Simulation summary

Formula & Space group & Theory & Spectral reflectance R(λ) at 450 nm [%] & Spectral reflectance R(λ) at 550 nm [%] & Spectral reflectance R(λ) at 633 nm [%] & Spectral reflectance R(λ) at 650 nm [%] \\
\hline
Ni21SnB20 & Pm-3m & DFT (r2SCAN) & 44 & 45 & 55 & 57 \\
GeMgP & R$\bar{3}$m, No. 166 & DFT (r2SCAN) & 32 & 28 & 25 & 25 \\
FeGaRu$_{2}$ & Fm$\bar{3}$m, No. 225 & DFT (r2SCAN) & 62 & 58 & 62 & 62 \\
SrRh2Zn3 & P6/mmm & DFT (r2SCAN) & 46 & 44 & 50 & 51 \\
C$_{2}$CuSY$_{4}$ & P$\bar{6}$m2, No. 187 & DFT (r2SCAN) & 50 & 48 & 42 & 41 \\
BCo$_{4}$Nd & P6/mmm, No. 191 & DFT (r2SCAN) & 54 & 57 & 59 & 60 \\
Al$_{3}$PtSr & Pnma, No. 62 & DFT (r2SCAN) & 47 & 49 & 50 & 51 \\
AgSb4Te7 & P-3m1 & r2SCAN+rVV10 & 70 & 65 & 64 & 63 \\